First-principles data

formula & space group & case & functional & result \\
\hline
Ti & P6/mmm & -1.2% uniaxial strain along [1-100] & GGA-PBEsol & lowest optical phonon at the zone centre (negative if imaginary) 136.6 cm⁻¹ \\
CsF$_{6}$LiPt & P312, #149 & - & PET-OMAD-S (machine-learned potential) & lowest optical phonon at the zone centre (negative if imaginary) 47.33 cm⁻¹ \\
BaCu$_{2}$ & P6/mmm, #191 & - & GGA-PBEsol & lowest optical phonon at the zone centre (negative if imaginary) 100.7 cm⁻¹ \\
MgRhTiTl & F$\bar{4}$3m, #216 & - & r²SCAN & lowest optical phonon at the zone centre (negative if imaginary) 142.4 cm⁻¹; mean lattice thermal conductivity at 300 K 1.782 W/(m K); mean lattice thermal conductivity at 300 K with a single isotope of each element 1.786 W/(m K) \\